Computed values

| Compound | Case | Method | Remark | ΔE relative to the polar Pca2_1 phase [meV per formula unit] |
|---|---|---|---|---|
| antipolar o-Hf0.75Zr0.25O2 (Pbca) with uncompensated V_O on 3.12% of O sites | 0 GPa, Hf24Zr8O62 quasirandom supercell, single configuration | HSE06 on r²SCAN+rVV10 geometries | not checked against measurements | -13.8 |